Simulation summary

r2SCAN on r2SCAN+rVV10 geometries gives a surface O atom (bonded to H and In, and to Ga of the adsorbate; 0.8 Å above the adsorbate-free surface's top heavy atom) beside the adsorbed product of the step O-H* + GaEt3 → O-GaEt2* + C2H6 on bixbyite (Ia-3) In2O3 with a hydroxylated (111) face carrying bridging OH at an areal density of 3.4 nm⁻² (areal coverage of 0.56 per square nanometer) (remark: the product may have lower forms) an atoms-in-molecules (AIM) charge on O in the ground state of -1.27 e and a final-state Bader charge of O, including the core-hole charge of -0.99 e.
r2SCAN+rVV10 gives one HF molecule in GeS2 glass (static, min.-energy site, 1 cell, d(center–nearest atom) = 2.86 Å in pristine glass, min. contact d(H···S) = 2.09 Å) (remark: a learned potential made the glass) a harmonic vibrational frequency of the guest's highest mode with the glass atoms frozen of 3380 1/cm, a harmonic wavenumber ν̃ of the 2nd highest guest mode in a rigid glass matrix of 650 1/cm, a rigid-host harmonic frequency ω of guest mode 3 (in descending order of frequency) of 590 1/cm, a 4th highest harmonic frequency of the guest (host atoms fixed) of 190 1/cm, a 5th highest harmonic frequency of the guest (host atoms fixed) of 80 1/cm and a 6th highest harmonic frequency of the guest (host atoms fixed) of 70 1/cm.
HISS + one-dimensional multiphonon theory with HSE06 coupling predicts that Pd on Ti's site in rutile TiO2 in P42/mnm (net spin 1 μB at charge -1 and 2 μB at charge -2) (remark: depends on the cell's size; from an extrapolated curve; other routes probably dominate; such values missed their lab check badly, and real capture can be far faster) has a direct NMP electron capture cross section, 300 K, charge state -1 of 3e-18 cm².
ωB97M-V/SMD//B3LYP-D4 predicts that the hydrolysis of the Si-H bond of SiH2(GeH3)-H (a cluster model of SiGe) by water assisted by H3PO4 in aqueous solution (microsolvated by 3 additional H2O, c(etchant) = 1 mol/L, direct path without an adduct) (remark: this method missed its lab check; the change with temperature is unreliable) has an activation free energy at 80 °C (largest rise from the reactants or any earlier minimum) of 148.5 kJ mol⁻¹, a log10 of the per-bond transition state theory rate in s⁻¹ at 80 °C in 1 M etchant of -9.1, an activation free energy at 160 °C (largest rise from the reactants or any earlier minimum) of 163.8 kJ mol⁻¹ and a log10 of the per-bond transition state theory rate in s⁻¹ at 160 °C in 1 M etchant of -6.8.